Simulation summary

Calculations on the reaction HfCl4 → HfCl3* + Cl* at a full inhibitor layer of benzenethiol (bound by PhSH → C6H5* + S* + ½ H2; 1.9 per nm²) on pristine Ru(0001) (1.57 nm² supercell) with optB88-vdW//r2SCAN+rVV10 (remark: not checked against measurements; a higher saddle may lie on the way; from a constrained structure, not a true saddle; the inhibitors move aside, over an unknown barrier) yield a transition-state energy (relative to the separated reactants) of -0.47 eV, an activation barrier (from the adsorbed state) of 0.31 eV and a shift of the transition-state energy by the inhibitor (inhibited less uninhibited surface, each at its best site) of 1.77 eV.
With HSE06-D3(BJ)//r2SCAN+rVV10, we obtain for the etch step (*Si)SiBr3 + Br(g) → *Si• + SiBr4(g) (Br• breaking the last Si-Si back bond) on Si(111) terminated with one H per outermost Si atom (1.15 nm² surface cell) (remark: this method missed its lab check on barriers; a barrierless path may exist; its electronic state is in doubt; semilocal DFT tends to lower or remove radicals' barriers; without the halogen atom's spin-orbit coupling) a transition-state energy (relative to the separated reactants) of 0.30 eV.
With ωB97M-V//r2SCAN+rVV10, we obtain for the reaction N-H* + Ru(EtCp)2 → N-Ru(EtCp)* + EtCpH (Ru(EtCp)2 = bis(ethylcyclopentadienyl)ruthenium) at a full inhibitor layer of methanesulfonic acid (bound by MeSO3H + NH2* → CH3SO3* + NH3; 3.4 per nm²) on a-Si3N4 surface bearing 4.3 NH2 groups and 4.3 NH groups per nm² (1.16 nm² supercell) (remark: not checked against measurements; a higher saddle may lie on the way; its edge-sharing tetrahedra may be unusually reactive; one patch of a glass that a learned potential made; the slab has a lower form) a transition-state energy (relative to the separated reactants) of 3.77 eV, an activation barrier (from the adsorbed state) of 4.66 eV and a shift of the transition-state energy by the inhibitor (inhibited less uninhibited surface, each at its best site) of 1.78 eV.
Calculations on the reaction Si-Si + NH3 → Si-NH2 + H-Si of one molecule with one Si-Si bond in non-crystalline SiOₓ of composition x = 1.5 (Si44O66 cell) (at one 2.36 Å bond picked for a low product, with the attacked Si bonded to 2 O and 2 Si, and the leaving Si to 2 O and 2 Si at angles of 97°, 115° and 117° to the bond) with PBE0-D3(BJ) on r2SCAN+rVV10 geometries (remark: barely checked against measurements; the glass is a bond-switching model; other bonds change too; probably about 0.2 eV too low, to judge by coupled cluster on molecules) yield a transition-state energy (relative to the free gas and the empty glass) of 2.98 eV and an activation barrier (from the molecule's lowest state beside the bond) of 3.66 eV.
With r2SCAN+rVV10, we obtain for the reaction Ru(tmm)(CO)3 → Ru(tmm)(CO)2* + CO* (Ru(tmm)(CO)3 = tricarbonyl(trimethylenemethane)ruthenium) at a full inhibitor layer of 1,2,4-triazole (bound by triazole → C2H2N3* + ½ H2; 5.6 per nm²) on TiN (100), bare (1.78 nm² supercell) (remark: not checked against measurements; from a constrained structure, not a true saddle) a transition-state energy (relative to the separated reactants) of 3.54 eV, an activation barrier (from the adsorbed state) of 4.19 eV and a shift of the transition-state energy by the inhibitor (inhibited less uninhibited surface, each at its best site) of 4.31 eV.
Calculations on the reaction O-H* + MoOCl4 → O-MoOCl3* + HCl at a full inhibitor layer of butylphosphonic acid (bound by BuPO3H2 + OH* → PC4H10O3* + H2O; 5.4 per nm²), less one molecule per cell, on a-Al2O3 (7.2 OH/nm²) (1.11 nm² supercell) with rev-vdW-DF2//r2SCAN+rVV10 (remark: not checked against measurements; from a constrained structure, not a true saddle; one patch of a glass that a learned potential made; the reference layer relaxed to a lower form; the slab has a lower form; the true top may be higher) yield a transition-state energy (relative to the separated reactants) of 1.18 eV, an activation barrier (from the adsorbed state) of 2.00 eV and a shift of the transition-state energy by the inhibitor (inhibited less uninhibited surface, each at its best site) of 2.17 eV.
With HSE06-D3(BJ)//r2SCAN+rVV10, we obtain for the reaction O-H* + RuCp2 → O-Ru(C5H5)* + CpH (RuCp2 = bis(cyclopentadienyl)ruthenium) at a full inhibitor layer of bis(dimethylamino)dimethylsilane (bound by SiMe2(NMe2)2 + H* → SiC4H12N* + C2H7N; 2.1 per nm²), less one molecule per cell, on a-SiO2 (4.1 OH/nm²) (1.45 nm² supercell) (remark: not checked against measurements; one patch of a glass that a learned potential made; the reference layer relaxed to a lower form; the slab has a lower form) a transition-state energy (relative to the separated reactants) of 1.76 eV, an activation barrier (from the adsorbed state) of 2.57 eV, a shift of the transition-state energy by the inhibitor (inhibited less uninhibited surface, each at its best site) of 0.99 eV, a reaction energy (from the separated reactants to the adsorbed products) of 0.99 eV and a reaction energy (from the separated reactants to the separated products) of 2.03 eV.
Calculations on the reaction Mo(NMe2)4 → Mo(NMe2)3* + NMe2* (Mo(NMe2)4 = tetrakis(dimethylamido)molybdenum) at a full inhibitor layer of acetic acid (bound by AcOH → C2H3O* + O* + ½ H2; 3.9 per nm²), less one molecule per cell, on bare Mo(110) (1.54 nm² cell) with r2SCAN+rVV10 (remark: not checked against measurements) yield a transition-state energy (relative to the separated reactants) of -1.44 eV, a shift of the transition-state energy by the inhibitor (inhibited less uninhibited surface, each at its best site) of 2.84 eV and a reaction energy (from the separated reactants to the adsorbed products) of -2.03 eV.